1. Pt (111), bare, inhibitor layer of ethanol (bound by EtOH → C2H5O* + ½ H2), 1.67 nm² cell: r²SCAN+rVV10 (remark: this method missed its lab check on layers' densities and losses) reaction energy per added molecule from 0 to 0.6 per nm² -0.68 eV, reaction energy per added molecule from 0.6 to 1.2 per nm² -0.78 eV, reaction energy per added molecule from 1.2 to 1.8 per nm² -0.81 eV, reaction energy per added molecule from 1.8 to 2.4 per nm² -0.56 eV, reaction energy per added molecule from 2.4 to 3 per nm² -0.63 eV, reaction energy per added molecule from 3 to 3.6 per nm² -0.72 eV
2. silicon (100) surface, 2×1 dimer reconstruction, with one hydrogen atom on each dimer atom, inhibitor layer of aniline (bound by aniline → C6H6N* + H*, opening a bond of the surface), 1.18 nm² cell: HSE06-D3(BJ)//r²SCAN+rVV10 (remark: r2SCAN+rVV10 missed its lab check on layers' densities and losses; this layer may not form) reaction energy per added molecule from 0 to 0.8 per nm² -0.64 eV, reaction energy per added molecule from 0.8 to 1.7 per nm² -1.01 eV, reaction energy per added molecule from 1.7 to 2.5 per nm² -0.53 eV, reaction energy per added molecule from 2.5 to 3.4 per nm² -0.61 eV
3. bare Cu2O(111), ordered monolayer of the sulfonic acid C10H5F17O3S (R-SO3H → RSO3* + H*, R = 1H,1H,2H,2H-perfluorodecyl, H* on a surface anion): optB88-vdW on rev-vdW-DF2 geometries (remark: not checked against measurements; a non-stoichiometric surface may be more stable; a small difference, which magnifies errors; at one density or more, includes a rearrangement of the surface) differential reaction energy per molecule from 1.61 to 2.15 molecules/nm² (negative = favorable) -3.6 eV, differential reaction energy per molecule from 2.15 to 3.23 molecules/nm² (negative = favorable) -4.1 eV
4. a-Al2O3 slab with 7.2 surface OH per nm², inhibitor layer of hexanethiol (bound by HexSH + OH* → C6H13S* + H2O), 1.11 nm² cell: ωB97M-V//r²SCAN+rVV10 (remark: r2SCAN+rVV10 missed its lab check on layers' densities and losses; one patch of a glass that a learned potential made; the slab has a lower form) reaction energy per added molecule from 0 to 0.9 per nm² -0.23 eV, reaction energy per added molecule from 0.9 to 1.8 per nm² -0.12 eV, reaction energy per added molecule from 1.8 to 2.7 per nm² -0.16 eV, reaction energy per added molecule from 2.7 to 3.6 per nm² 0.05 eV, reaction energy per added molecule from 3.6 to 4.5 per nm² -0.28 eV, reaction energy per added molecule from 4.5 to 5.4 per nm² 0.70 eV
5. bare TiN(100), inhibitor layer of butanal (bound by butanal → C4H7O* + ½ H2), 1.78 nm² cell: RPBE//r²SCAN+rVV10 (remark: r2SCAN+rVV10 missed its lab check on layers' densities and losses) reaction energy per added molecule from 0 to 0.6 per nm² -0.28 eV, reaction energy per added molecule from 0.6 to 1.1 per nm² -0.28 eV, reaction energy per added molecule from 1.1 to 2.2 per nm² -0.07 eV, reaction energy per added molecule from 2.2 to 2.8 per nm² -0.10 eV, reaction energy per added molecule from 2.8 to 3.9 per nm² 0.05 eV, reaction energy per added molecule from 3.9 to 4.5 per nm² 0.10 eV
6. amorphous Si3N4, surface groups: 4.3 NH2/nm² + 4.3 NH/nm², inhibitor layer of ethanol (bound by EtOH → C2H5O* + H*, opening a bond of the surface), 1.16 nm² cell: ωB97M-V//r²SCAN+rVV10 (remark: r2SCAN+rVV10 missed its lab check on layers' densities and losses; one more molecule would fit; one patch of a glass that a learned potential made; sensitive to the site; the slab has a lower form; this layer may not form) reaction energy per added molecule from 0.9 to 1.7 per nm² -1.42 eV, reaction energy per added molecule from 1.7 to 2.6 per nm² -0.95 eV
7. clean monoclinic ZrO2(-111), ordered monolayer of the amine C4H11N (R-NH2 → RNH2*, R = butyl): BEEF-vdW on rev-vdW-DF2 geometries (remark: not checked against measurements; a small difference, which magnifies errors) differential reaction energy per molecule from 2.25 to 4.51 molecules/nm² (negative = favorable) -0.7 eV
8. bare (110)-oriented tungsten surface, ordered monolayer of the alkyne C8H6 (R-C≡CH → RCC* + ½ H2, R = phenyl): rev-vdW-DF2 (remark: not checked against measurements; a small difference, which magnifies errors) differential reaction energy per molecule from 3.54 to 4.04 molecules/nm² (negative = favorable) -3.6 eV, differential reaction energy per molecule from 4.04 to 4.72 molecules/nm² (negative = favorable) -3.5 eV
9. clean monoclinic HfO2(-111), ordered monolayer of the thiol C4H10S (R-SH → RS* + H*, R = butyl, H* on a surface anion): rev-vdW-DF2 (remark: not checked against measurements; a small difference, which magnifies errors; at one density or more, protons moved, so the layer isn't quite the equation's product) differential reaction energy per molecule from 2.29 to 4.58 molecules/nm² (negative = favorable) -1.0 eV
10. bare Cu(100), ordered monolayer of the phosphonic acid C4H11O3P (R-PO(OH)2 → RPO3H* + ½ H2, R = butyl): BEEF-vdW on rev-vdW-DF2 geometries (remark: not checked against measurements; a small difference, which magnifies errors) differential reaction energy per molecule from 3.94 to 4.51 molecules/nm² (negative = favorable) -1.6 eV
11. bare (0001)-oriented ruthenium surface, ordered monolayer of the thiol C6H6S (R-SH → RS* + ½ H2, R = phenyl): r²SCAN+rVV10 on rev-vdW-DF2 geometries (remark: not checked against measurements; a small difference, which magnifies errors) differential reaction energy per molecule from 3.17 to 3.97 molecules/nm² (negative = favorable) -1.3 eV, differential reaction energy per molecule from 3.97 to 4.54 molecules/nm² (negative = favorable) -2.6 eV
12. bare (110)-oriented molybdenum surface, ordered monolayer of the phosphonic acid C4H11O3P (R-PO(OH)2 → RPO3* + H2, R = butyl): rev-vdW-DF2 (remark: not checked against measurements; a small difference, which magnifies errors) differential reaction energy per molecule from 3.58 to 4.09 molecules/nm² (negative = favorable) -2.8 eV, differential reaction energy per molecule from 4.09 to 4.77 molecules/nm² (negative = favorable) -2.9 eV